Calculated properties

Sr2H3I in #164, under uniaxial strain of -2% in the [1-100] direction by r²SCAN => CBM effective mass 0.56 m₀
Ba2SnO4 in Pnma by PBE => CBM effective mass 0.40 m₀
o-hafnium(IV) oxide in #29 by LDA => CBM effective mass 1.83 m₀
In3AlP4 in P-43m, +2.4% biaxial strain in the (001) plane, other dimensions held by WC => CBM effective mass 0.08 m₀
GaB3N2P2 in Pmm2 by LDA => CBM effective mass 0.50 m₀
Zn4SSe2Te in #156, (0001) in-plane biaxial strain of +2.4%, no out-of-plane cell relaxation by PBE (remark: doubtful: the gap is so narrow that the bands may be inverted) => CBM effective mass 0.09 m₀
Rb2Te in P63/mmc, at 4.5 GPa by PBE => CBM effective mass 0.27 m₀
ordered Sn0.25Si0.75O2 in #5 by r2SCAN+rVV10 => CBM effective mass 0.72 m₀